Simulation summary

With r2SCAN+rVV10, we obtain for Ba3 Mg1 S6 U1 in R-3c, No. 167 (at 300 kelvin) a lattice thermal conductivity κ_L in the a direction of 1.9 W/mK, a b-axis lattice thermal conductivity of 1.9 W/mK and a κ_lat (c axis) of 2.5 W/mK.
With r2SCAN+U, we obtain for Ca2 O8 V3 in P63, No. 173 (at 300 kelvin) a lattice thermal conductivity of 3.0 W/mK, an isotopically pure lattice thermal conductivity of 3.0 W/mK, a polycrystalline lattice thermal conductivity (100 nm grain size) of 2.6 W/mK, a lattice thermal diffusivity of 1.2 mm²/s, an isochoric heat capacity per unit volume of 2.54 MJ/(m³ K) and a specific-heat-weighted anharmonic phonon linewidth in percent of frequency of 5.0.
With r2SCAN+U, we obtain for Ca2 Mn1 O6 Sb1 in P21/m, No. 11 (at 600 kelvin) a lattice thermal conductivity κ_L in the a direction of 2.4 W/mK, a b-axis lattice thermal conductivity of 3.1 W/mK and a κ_lat (c axis) of 2.4 W/mK.
With r2SCAN, we obtain for Be1 Hg1 S2 in Pna21, No. 33 (at 300 kelvin) a lattice thermal conductivity κ_L in the a direction of 1.7 W/mK, a b-axis lattice thermal conductivity of 1.9 W/mK and a κ_lat (c axis) of 1.9 W/mK.